Calculated properties

With r²SCAN+U+rVV10, we obtain for Br6CuRa2 [#14] an opposite-spin valence band edge below the VBM of 0.13 eV and an energy of the other spin channel's band edge above the conduction band minimum of 3.45 eV.

Calculations on B2Co5GaY2 [#127] with DFT (r2SCAN) yield a principal component of the electric field gradient at the boron site of 0.19 ×10²¹ V/m², a η of the EFG at B of 0.12, a magnitude of the B quadrupole coupling constant of 0.191 MHz and a B NQR frequency ν_NQR (highest line) of 0.096 MHz.

Calculations on AsLaS3 [#11] with DFT (r2SCAN) yield a shortest As–S bond length of 2.23 Å and a shortest La–S bond length of 2.97 Å.

Calculations on La2YRhPd2Sn3 [Amm2] with DFT (r2SCAN) yield an imaginary part of the interband dielectric function at 0.5 eV of 20, an imaginary part of the interband dielectric function at 0.75 eV of 12, an imaginary part of the interband dielectric function at 1 eV of 19, an imaginary part of the interband dielectric function at 1.25 eV of 23, an imaginary part of the interband dielectric function at 1.5 eV of 26 and an imaginary part of the interband dielectric function at 2 eV of 19.

With DFT (r2SCAN), we obtain for Hf2PZn [#11] a Bader volume averaged over Hf sites of 15.0 Å^3, a Bader volume averaged over Zn sites of 17.3 Å^3 and a Bader volume averaged over P sites of 20.1 Å^3.

Calculations on CeCoSi2 [#63] with DFT (r2SCAN) yield a shortest Co–Si bond length of 2.25 Å and a shortest Ce–Si bond length of 3.04 Å.

Calculations on Y10OsAl3 [P63/mmc] with DFT (r2SCAN) yield a theoretical Eg^SOC of 0.00 eV.

Calculations on CaGa2O(BO3)2 [R32] with DFT (r2SCAN) yield a m* of holes parallel to the (001) plane of 41 m_e and a hole effective mass along c of 12 m_e.